Calculations on Sr2CaAg (No. 62) with DFT (r2SCAN) yield a silver 4d occupation number per atom of 9.9 and a barycentre of the filled part of the Ag 4d band referenced to the Fermi energy of -5.06 eV.

Calculations on Rb2PbU3O12 (No. 166) with DFT (r2SCAN) yield a uranium 6d occupation number per atom of 1.7, a normalized first moment of the occupied U 6d projected density of states about the VBM of -3.04 eV, a uranium 5f occupation number per atom of 2.4, a normalized first moment of the occupied U 5f projected density of states about the VBM of -1.80 eV, an oxygen 2p occupation number per atom of 4.6 and a normalized first moment of the occupied O 2p projected density of states about the VBM of -1.97 eV.

With DFT (r2SCAN), we obtain for RhPtIn4 (P4/mmm) a rhodium 4d occupation number per atom of 8.5, a barycentre of the filled part of the Rh 4d band referenced to the Fermi energy of -2.24 eV, a platinum 5d occupation number per atom of 9.1, a barycentre of the filled part of the Pt 5d band referenced to the Fermi energy of -3.46 eV, an indium 5s occupation number per atom of 1.1 and a barycentre of the filled part of the In 5s band referenced to the Fermi energy of -5.89 eV.

With DFT (r2SCAN), we obtain for Ba2MgB6O12 (R-3) a barium 5p occupation number per atom of 5.9, a normalized first moment of the occupied Ba 5p projected density of states about the VBM of -10.06 eV, a boron 2p occupation number per atom of 1.1, a normalized first moment of the occupied B 2p projected density of states about the VBM of -4.84 eV, an oxygen 2p occupation number per atom of 5.0 and a normalized first moment of the occupied O 2p projected density of states about the VBM of -2.75 eV.

Calculations on Ti3PtC2 (No. 194) with DFT (r2SCAN) yield a titanium 3d occupation number per atom of 2.8, a barycentre of the filled part of the Ti 3d band referenced to the Fermi energy of -2.96 eV, a platinum 5d occupation number per atom of 9.0, a barycentre of the filled part of the Pt 5d band referenced to the Fermi energy of -3.74 eV, a carbon 2p occupation number per atom of 3.4 and a barycentre of the filled part of the C 2p band referenced to the Fermi energy of -3.44 eV.

Calculations on ZrS2 (I4/m) with r2SCAN+rVV10 yield a zirconium 4d occupation number per atom of 2.6, a sulfur 3p occupation number per atom of 4.6 and a normalized first moment of the occupied S 3p projected density of states about the VBM of -2.18 eV.

Calculations on LaRhTiO6 (No. 5) with DFT (r2SCAN) yield a lanthanum 5d occupation number per atom of 1.0, a normalized first moment of the occupied La 5d projected density of states about the VBM of -3.45 eV, a lanthanum 4f occupation number per atom of 0.2, a normalized first moment of the occupied La 4f projected density of states about the VBM of -2.45 eV, a rhodium 4d occupation number per atom of 6.7 and a normalized first moment of the occupied Rh 4d projected density of states about the VBM of -4.10 eV.

Calculations on FrFeBr4 (No. 14) with r2SCAN+U+rVV10 yield an iron 3d occupation number per atom of 5.9, a normalized first moment of the occupied Fe 3d projected density of states about the VBM of -5.31 eV, a bromine 4p occupation number per atom of 5.5 and a normalized first moment of the occupied Br 4p projected density of states about the VBM of -1.29 eV.

With DFT (r2SCAN), we obtain for Ba3CuGa3 (No. 12) a gallium 4p occupation number per atom of 2.8 and a barycentre of the filled part of the Ga 4p band referenced to the Fermi energy of -1.51 eV.

Calculations on Mg8In2Ga (Immm) with DFT (r2SCAN) yield a gallium 4p occupation number per atom of 3.9 and a barycentre of the filled part of the Ga 4p band referenced to the Fermi energy of -2.53 eV.

With DFT (r2SCAN), we obtain for CeRuSi (No. 129) a cerium 5d occupation number per atom of 2.3, a barycentre of the filled part of the Ce 5d band referenced to the Fermi energy of -2.09 eV, a cerium 4f occupation number per atom of 1.1, a barycentre of the filled part of the Ce 4f band referenced to the Fermi energy of -0.48 eV, a ruthenium 4d occupation number per atom of 7.4 and a barycentre of the filled part of the Ru 4d band referenced to the Fermi energy of -2.65 eV.

With DFT (r2SCAN), we obtain for AgBi(SeO4)2 (No. 82) a selenium 4p occupation number per atom of 1.4, a normalized first moment of the occupied Se 4p projected density of states about the VBM of -6.74 eV, an oxygen 2p occupation number per atom of 4.9 and a normalized first moment of the occupied O 2p projected density of states about the VBM of -3.64 eV.

With r2SCAN+rVV10, we obtain for LaGdO2Br2 (No. 99) a gadolinium 4f occupation number per atom of 7.1, a normalized first moment of the occupied Gd 4f projected density of states about the VBM of -2.80 eV, an oxygen 2p occupation number per atom of 4.8, a normalized first moment of the occupied O 2p projected density of states about the VBM of -1.68 eV, a bromine 4p occupation number per atom of 5.4 and a normalized first moment of the occupied Br 4p projected density of states about the VBM of -1.49 eV.

With DFT (r2SCAN), we obtain for CaInGaF6 (No. 149) an indium 5s occupation number per atom of 1.9, a normalized first moment of the occupied In 5s projected density of states about the VBM of -0.91 eV, an indium 5p occupation number per atom of 0.3, a normalized first moment of the occupied In 5p projected density of states about the VBM of -4.13 eV, a gallium 4s occupation number per atom of 0.4 and a normalized first moment of the occupied Ga 4s projected density of states about the VBM of -7.22 eV.

With DFT (r2SCAN), we obtain for MoIrPt2 (No. 25) a molybdenum 4d occupation number per atom of 5.1, a barycentre of the filled part of the Mo 4d band referenced to the Fermi energy of -3.20 eV, an iridium 5d occupation number per atom of 7.9, a barycentre of the filled part of the Ir 5d band referenced to the Fermi energy of -3.43 eV, a platinum 5d occupation number per atom of 8.9 and a barycentre of the filled part of the Pt 5d band referenced to the Fermi energy of -3.89 eV.

Calculations on TiFeAs (No. 189) with DFT (r2SCAN) yield an arsenic 4p occupation number per atom of 3.9 and a barycentre of the filled part of the As 4p band referenced to the Fermi energy of -5.10 eV.

Calculations on Cd(CH4N2S)2(SCN)2·2H2O (No. 2) with r2SCAN+rVV10 yield a nitrogen 2p occupation number per atom of 4.0, a normalized first moment of the occupied N 2p projected density of states about the VBM of -4.91 eV, a hydrogen 1s occupation number per atom of 0.4, a normalized first moment of the occupied H 1s projected density of states about the VBM of -7.80 eV, a sulfur 3p occupation number per atom of 4.4 and a normalized first moment of the occupied S 3p projected density of states about the VBM of -1.89 eV.

Calculations on BaYAuSi3 (No. 69) with DFT (r2SCAN) yield a silicon 3p occupation number per atom of 3.3 and a barycentre of the filled part of the Si 3p band referenced to the Fermi energy of -3.33 eV.

Calculations on SrPuRuO6 (No. 163) with r2SCAN+U yield a plutonium 6d occupation number per atom of 1.5, a normalized first moment of the occupied Pu 6d projected density of states about the VBM of -3.77 eV, a plutonium 5f occupation number per atom of 4.7, a normalized first moment of the occupied Pu 5f projected density of states about the VBM of -1.80 eV, a ruthenium 4d occupation number per atom of 5.5 and a normalized first moment of the occupied Ru 4d projected density of states about the VBM of -4.16 eV.

Calculations on Tl2Ca3O6 (No. 55) with DFT (r2SCAN) yield a thallium 6s occupation number per atom of 0.9, a normalized first moment of the occupied Tl 6s projected density of states about the VBM of -5.27 eV, a thallium 6p occupation number per atom of 0.8, a normalized first moment of the occupied Tl 6p projected density of states about the VBM of -2.83 eV, an oxygen 2p occupation number per atom of 5.1 and a normalized first moment of the occupied O 2p projected density of states about the VBM of -1.75 eV.

With r2SCAN+U, we obtain for Yb2RhWO6 (No. 12) an ytterbium 5d occupation number per atom of 1.0, a barycentre of the filled part of the Yb 5d band referenced to the Fermi energy of -5.28 eV, an ytterbium 4f occupation number per atom of 13.5, a barycentre of the filled part of the Yb 4f band referenced to the Fermi energy of -1.05 eV, a rhodium 4d occupation number per atom of 7.9 and a barycentre of the filled part of the Rh 4d band referenced to the Fermi energy of -1.55 eV.

Calculations on Mg3IrPd2 (No. 65) with DFT (r2SCAN) yield an iridium 5d occupation number per atom of 8.7, a barycentre of the filled part of the Ir 5d band referenced to the Fermi energy of -2.11 eV, a palladium 4d occupation number per atom of 9.6 and a barycentre of the filled part of the Pd 4d band referenced to the Fermi energy of -3.19 eV.

With DFT (r2SCAN), we obtain for K2Al(IO3)6 (No. 148) an oxygen 2p occupation number per atom of 4.9 and a barycentre of the filled part of the O 2p band referenced to the Fermi energy of -2.31 eV.

With r2SCAN+U, we obtain for Na4MnTeO6 (No. 5) an oxygen 2p occupation number per atom of 5.2 and a normalized first moment of the occupied O 2p projected density of states about the VBM of -3.24 eV.

With DFT (r2SCAN), we obtain for Y2RhIr (No. 123) an yttrium 4d occupation number per atom of 2.0, a barycentre of the filled part of the Y 4d band referenced to the Fermi energy of -2.70 eV, a rhodium 4d occupation number per atom of 8.5, a barycentre of the filled part of the Rh 4d band referenced to the Fermi energy of -2.39 eV, an iridium 5d occupation number per atom of 8.1 and a barycentre of the filled part of the Ir 5d band referenced to the Fermi energy of -2.63 eV.

Calculations on MnPd5Al2 (No. 139) with DFT (r2SCAN) yield a manganese 3d occupation number per atom of 5.4, a barycentre of the filled part of the Mn 3d band referenced to the Fermi energy of -3.37 eV, a palladium 4d occupation number per atom of 9.4, a barycentre of the filled part of the Pd 4d band referenced to the Fermi energy of -3.42 eV, an aluminum 3p occupation number per atom of 2.2 and a barycentre of the filled part of the Al 3p band referenced to the Fermi energy of -4.42 eV.

With r2SCAN+rVV10, we obtain for C6H9ClINO (No. 14) a nitrogen 2p occupation number per atom of 3.9, a normalized first moment of the occupied N 2p projected density of states about the VBM of -8.02 eV, an iodine 5p occupation number per atom of 4.9, a normalized first moment of the occupied I 5p projected density of states about the VBM of -1.64 eV, a chlorine 3p occupation number per atom of 5.6 and a normalized first moment of the occupied Cl 3p projected density of states about the VBM of -1.61 eV.

With r2SCAN+rVV10, we obtain for C16H10AgF6N4O2Sb (No. 2) a carbon 2p occupation number per atom of 2.6, a normalized first moment of the occupied C 2p projected density of states about the VBM of -5.05 eV, an oxygen 2p occupation number per atom of 4.4, a normalized first moment of the occupied O 2p projected density of states about the VBM of -4.42 eV, a nitrogen 2p occupation number per atom of 3.5 and a normalized first moment of the occupied N 2p projected density of states about the VBM of -4.08 eV.

Calculations on K5AmMo4O16 (P2/m) with DFT (r2SCAN) yield a potassium 3p occupation number per atom of 6.0, a normalized first moment of the occupied K 3p projected density of states about the VBM of -12.89 eV, an americium 6d occupation number per atom of 1.1, a normalized first moment of the occupied Am 6d projected density of states about the VBM of -4.66 eV, an americium 5f occupation number per atom of 6.2 and a normalized first moment of the occupied Am 5f projected density of states about the VBM of -0.67 eV.

Calculations on Li4Co3V(PO4)4 (No. 6) with r2SCAN+U yield an oxygen 2p occupation number per atom of 5.1 and a normalized first moment of the occupied O 2p projected density of states about the VBM of -5.94 eV.

Calculations on La3Sc2Ga4 (No. 12) with DFT (r2SCAN) yield a lanthanum 5d occupation number per atom of 2.1, a barycentre of the filled part of the La 5d band referenced to the Fermi energy of -1.45 eV, a lanthanum 4f occupation number per atom of 0.1, a barycentre of the filled part of the La 4f band referenced to the Fermi energy of -0.90 eV, a scandium 3d occupation number per atom of 1.7 and a barycentre of the filled part of the Sc 3d band referenced to the Fermi energy of -1.05 eV.

With r2SCAN+rVV10, we obtain for C16H12Cl4N2 (No. 14) a chlorine 3p occupation number per atom of 5.1 and a normalized first moment of the occupied Cl 3p projected density of states about the VBM of -3.24 eV.